Computed values

| formula | system | theory | remark | result |
|---|---|---|---|---|
| bare amorphous InGaZnO4 | C atom (in C2H5; bonded to 2 H and C, and to In of the surface) of reacted InEt3 (split into C4H10In (on O) and C2H5 (on In)), coverage 0.86 per nm² | r2SCAN ΔSCF on r2SCAN+rVV10 geometries | not checked against measurements; one small patch, and a learned potential made the glass; other products may be lower | core-level C 1s binding-energy shift (relative to C bonded to 2 H, C and In in gaseous InEt3) 0.61 eV; initial-state part of the C 1s shift (relative to C bonded to 2 H, C and In in gaseous InEt3) 1.74 eV; final-state (screening) part of the C 1s shift (relative to C bonded to 2 H, C and In in gaseous InEt3) -1.13 eV |
| porous organosilicate glass (SiCOH) with two methyl groups to three Si (modelled as Si27C18O45H54) | one N2 molecule, at one cell's bottleneck, centred 2.87 Å from the nearest atom of the undisturbed glass, closest contact N to H 2.90 Å, at the transition state | r2SCAN+rVV10 | the glass is a bond-switching model; a lower path may be missing; the top is approximate, as no saddle converged | total Bader charge of the molecule 0.00 e; bond distance within the molecule 1.112 Å; maximum displacement d_max of any glass atom 0.10 Å; distortion energy of the glass matrix 0.00 eV |